DFT results

- Mn2Pt [P4/mmm]: DFT-r2SCAN K_0 138 GPa